DFT results

wolframite InTaO4 (P2/c), +1% biaxial strain in the (001) plane, other dimensions held by HSE → nearest-neighbor distance averaged over all atoms 1.968 Å, min. In–1NN distance 2.148 Å, longest In bond length in the first coordination shell 2.261 Å